Calculated properties

With SevenNet-0 (machine-learned potential), we obtain for Rh3CoCu6Al2 (No. 8) a shear modulus (Hill average) of 33.38 GPa, a Young's modulus (Hill average) of 93.20 GPa, a Poisson's ratio (Hill average) of 0.396, a longitudinal speed of sound in a polycrystal of 4.728 km/s, a transverse speed of sound in a polycrystal of 1.961 km/s and an elastic Debye temperature of 282.4 K.
Calculations on CoCu3Al (No. 107) with EAM (force field) yield a volume of 12.8 Å³ per atom.
With rev-vdW-DF2, we obtain for LiCoCl3 (No. 36) (FM ordering) a computed band gap of 0.40 eV.
Calculations on Ir3Sn4 (C2/m) (-1.2% uniaxial strain along [100]) with PET-OMAD-S (machine-learned potential) yield a volume of 19.7 Å³ per atom.